When YMg3Au4 [P4/mmm, no. 123] is calculated with r2SCAN, the interband ε2 at 3 eV is 4.6 and the interband ε2 at 5 eV is 5.5.

We ran r2SCAN on Pd4Zn3In2 [C2/m] and found that its interband ε2 at 0.5 eV is 41, its interband ε2 at 0.75 eV is 25, its interband ε2 at 1 eV is 19, its interband ε2 at 1.25 eV is 15, its interband ε2 at 1.5 eV is 13 and its interband ε2 at 2 eV is 7.8.

When SrLaMg2 [P4/mmm, no. 123] is calculated with r2SCAN, the interband ε2 at 0.5 eV is 58, the interband ε2 at 0.75 eV is 42, the interband ε2 at 1 eV is 29, the interband ε2 at 1.25 eV is 23, the interband ε2 at 1.5 eV is 21 and the interband ε2 at 2 eV is 13.

We ran r2SCAN on CeCo4B4-type YRh4B4 and found that its interband ε2 at 3 eV is 16 and its interband ε2 at 5 eV is 9.0.

When Zr2Ge [I4/mmm, no. 139] is calculated with r2SCAN, the interband ε2 at 3 eV is 15 and the interband ε2 at 5 eV is 9.5.

When Ti4InBi [Cmmm] is calculated with r2SCAN, the interband ε2 at 3 eV is 16 and the interband ε2 at 5 eV is 10.

We ran r2SCAN+rVV10 on BaGaBi [P6_3mc, no. 186] and found that its interband ε2 at 0.5 eV is 19, its interband ε2 at 0.75 eV is 21, its interband ε2 at 1 eV is 21, its interband ε2 at 1.25 eV is 18, its interband ε2 at 1.5 eV is 15 and its interband ε2 at 2 eV is 18.

When Sr2AgIn3Ga4 [P-4m2, no. 115] is calculated with r2SCAN, the interband ε2 at 0.5 eV is 50, the interband ε2 at 0.75 eV is 27, the interband ε2 at 1 eV is 23, the interband ε2 at 1.25 eV is 23, the interband ε2 at 1.5 eV is 28 and the interband ε2 at 2 eV is 23.

We ran r2SCAN on YNiCu4 [P-6m2, no. 187] and found that its interband ε2 at 3 eV is 8.2 and its interband ε2 at 5 eV is 5.3.

We ran r2SCAN on Ta3Mo2Ir [Cmmm] and found that its interband ε2 at 3 eV is 18 and its interband ε2 at 5 eV is 15.

We ran r2SCAN on Sc6As2P3Se [C2/m, no. 12] and found that its interband ε2 at 3 eV is 11 and its interband ε2 at 5 eV is 8.9.

We ran r2SCAN on CuAg4Au4 [I4/mmm, no. 139] and found that its interband ε2 at 0.5 eV is 91, its interband ε2 at 0.75 eV is 25, its interband ε2 at 1 eV is 10, its interband ε2 at 1.25 eV is 5.0, its interband ε2 at 1.5 eV is 2.9 and its interband ε2 at 2 eV is 1.8.

We ran r2SCAN on Mg4Ag3 [R-3, no. 148] and found that its interband ε2 at 3 eV is 4.5 and its interband ε2 at 5 eV is 1.7.

We ran r2SCAN on Sc4SeS2 [R-3m] and found that its interband ε2 at 0.5 eV is 81, its interband ε2 at 0.75 eV is 65, its interband ε2 at 1 eV is 30, its interband ε2 at 1.25 eV is 16, its interband ε2 at 1.5 eV is 21 and its interband ε2 at 2 eV is 8.2.

We ran r2SCAN on Mg8Ir2Pd [Immm, no. 71] and found that its interband ε2 at 0.5 eV is 57, its interband ε2 at 0.75 eV is 48, its interband ε2 at 1 eV is 40, its interband ε2 at 1.25 eV is 26, its interband ε2 at 1.5 eV is 19 and its interband ε2 at 2 eV is 15.

When Pr5B2C5 [P4/ncc, no. 130] is calculated with r2SCAN, the interband ε2 at 3 eV is 6.2 and the interband ε2 at 5 eV is 7.7.

When La2PtGa8 [P4/mmm] is calculated with r2SCAN, the interband ε2 at 0.5 eV is 85, the interband ε2 at 0.75 eV is 49, the interband ε2 at 1 eV is 41, the interband ε2 at 1.25 eV is 36, the interband ε2 at 1.5 eV is 32 and the interband ε2 at 2 eV is 28.

We ran r2SCAN on Sr2Ge2Si [C2/m, no. 12] and found that its interband ε2 at 3 eV is 13 and its interband ε2 at 5 eV is 6.8.

We ran r2SCAN on Ca4Pd2PtAg [R-3m, no. 166] and found that its interband ε2 at 0.5 eV is 26, its interband ε2 at 0.75 eV is 29, its interband ε2 at 1 eV is 40, its interband ε2 at 1.25 eV is 37, its interband ε2 at 1.5 eV is 26 and its interband ε2 at 2 eV is 8.6.

We ran r2SCAN on Sc2MgZn8 [Immm, no. 71] and found that its interband ε2 at 3 eV is 15 and its interband ε2 at 5 eV is 6.4.

We ran r2SCAN on YNiGa2 [Cmcm, no. 63] and found that its interband ε2 at 0.5 eV is 42, its interband ε2 at 0.75 eV is 29, its interband ε2 at 1 eV is 20, its interband ε2 at 1.25 eV is 24, its interband ε2 at 1.5 eV is 30 and its interband ε2 at 2 eV is 19.

We ran r2SCAN on BaNbS3 [P63/mmc] and found that its interband ε2 at 3 eV is 4.7 and its interband ε2 at 5 eV is 8.9.

We ran r2SCAN on SrCu2Sb2 [I4/mmm, no. 139] and found that its interband ε2 at 3 eV is 14 and its interband ε2 at 5 eV is 6.9.

We ran r2SCAN on Ni8PdS8 [Fm-3m] and found that its interband ε2 at 0.5 eV is 82, its interband ε2 at 0.75 eV is 24, its interband ε2 at 1 eV is 10, its interband ε2 at 1.25 eV is 11, its interband ε2 at 1.5 eV is 14 and its interband ε2 at 2 eV is 15.

When La6Ge2Se3S [C2/m, no. 12] is calculated with r2SCAN+rVV10, the interband ε2 at 0.5 eV is 3.9, the interband ε2 at 0.75 eV is 2.7, the interband ε2 at 1 eV is 3.6, the interband ε2 at 1.25 eV is 7.6, the interband ε2 at 1.5 eV is 8.4 and the interband ε2 at 2 eV is 6.6.

We ran r2SCAN on Rh2ZrGa [Fm-3m, no. 225] and found that its interband ε2 at 0.5 eV is 8.5, its interband ε2 at 0.75 eV is 11, its interband ε2 at 1 eV is 20, its interband ε2 at 1.25 eV is 19, its interband ε2 at 1.5 eV is 14 and its interband ε2 at 2 eV is 18.

When Ra3Nb2S7 [I4/mmm] is calculated with r2SCAN+rVV10, the interband ε2 at 3 eV is 9.6 and the interband ε2 at 5 eV is 4.3.

We ran r2SCAN on SrIr [Cmcm, no. 63] and found that its interband ε2 at 0.5 eV is 17, its interband ε2 at 0.75 eV is 12, its interband ε2 at 1 eV is 9.5, its interband ε2 at 1.25 eV is 8.6, its interband ε2 at 1.5 eV is 9.9 and its interband ε2 at 2 eV is 11.

When Ca3Co4Si4 [I-43m, no. 217] is calculated with r2SCAN, the interband ε2 at 0.5 eV is 51, the interband ε2 at 0.75 eV is 15, the interband ε2 at 1 eV is 36, the interband ε2 at 1.25 eV is 19, the interband ε2 at 1.5 eV is 12 and the interband ε2 at 2 eV is 15.

We ran r2SCAN on Y2Pt4Ga5 [Fmmm, no. 69] and found that its interband ε2 at 0.5 eV is 81, its interband ε2 at 0.75 eV is 57, its interband ε2 at 1 eV is 36, its interband ε2 at 1.25 eV is 30, its interband ε2 at 1.5 eV is 25 and its interband ε2 at 2 eV is 15.

We ran r2SCAN on Zr2NiGe2 [C2/m, no. 12] and found that its interband ε2 at 3 eV is 16 and its interband ε2 at 5 eV is 11.

When TiNb [P4/nmm, no. 129] is calculated with r2SCAN, the interband ε2 at 3 eV is 16 and the interband ε2 at 5 eV is 12.